{"compound": "Rb4SSe", "space_group": "R-3m", "system": "neutral S vacancy, 24-atom cell", "method": "HSE06 hybrid DFT", "remark": "doubtful", "calculated widest band gap in the vicinity of the Fermi level [eV]": 1.865, "calculated energy of the lowest unoccupied state relative to the highest occupied state [eV]": 0.830}